Simulation summary

| crystal | space group | case | functional | remark | result |
|---|---|---|---|---|---|
| SnPb4Se2Te3 | Imm2, No. 44 | neutral vacant Te site (Va_{Te}) (site 3 of 3), 30 atoms/cell | DD-RSH-CAM | - | calculated largest spacing between adjacent energy levels near the Fermi level 0.424 eV; calculated HOMO-LUMO energy gap ΔEHL 0.424 eV |
| In2CdGeAs4(100) surface | I-42m, No. 121 | slab thickness = 15.1 Å | DFT-HSE06 | - | vacuum work function 3.93 eV |
| CuRu2Ti3 | P4/mmm, No. 123 | neutral Ti on the Ru site (Ti_{Ru}), pure-element reservoirs, 24-atom supercell | r2SCAN+SOC | doubtful: it includes the strain energy of another functional's geometry | formation energy 2.16 eV |
| GaInMgO4 | Imma, No. 74 | Zn dopant on an In site (Zn_{In}), on 1 of 4 sublattice sites | optB88-vdW | doubtful: it includes the strain energy of another functional's geometry | ΔE_sub 1.28 eV |